When an O atom (bonded to 1 In, 1 Ga and 1 Zn; to 1 In, 1 Ga and 2 Zn without the defect; 2.70 Å from the defect) at an O vacancy (charge +2; the missing O was bonded to 3 In and 1 Ga; nearest metals Ga at 2.1 Å, In at 2.4 Å, In at 2.4 Å, In at 2.6 Å and In at 3.1 Å) in low-density a-InGaZnO4 (ρ = 5.53 g/cm³) is calculated with r2SCAN (remark: not checked against measurements; a learned potential made the glass; without the cell's charged background, about 0.2 eV higher per unit of positive charge; with the core hole its sign may differ), the O 1s XPS binding energy shift (initial-state approximation) referenced to the mean of all O sites in the defect-free film is 0.45 eV and the initial-state O 1s core-level binding energy shift relative to the same atom in the defect-free structure is 0.68 eV.